Calculations on the initial uptake of Mo(CO)6 after the inhibitor benzenethiol (100 Pa; a layer with a one-molecule gap in each cell wherever it stays) on bare W(110) versus amorphous Si3N4 with 4.3 NH2 and 4.3 NH per nm² (precursor at 10 Pa) with transition-state theory on rev-vdW-DF2//r²SCAN+rVV10 (no better than guessing on published processes) (remark: this method missed its lab check on sticking probabilities; first steps on ideal surfaces, not a film's selectivity; one patch of a glass that a learned potential made; the slab has a lower form; this approach missed its lab check on selectivity; uptake on W(110) may be too high) yield a log10 of the uptake rate on W(110) over that on Si3N4 (150 °C) of 13.2, a log10 of the uptake rate on W(110) over that on Si3N4 (250 °C) of 11.5 and a log10 of the uptake rate on W(110) over that on Si3N4 (350 °C) of 10.3.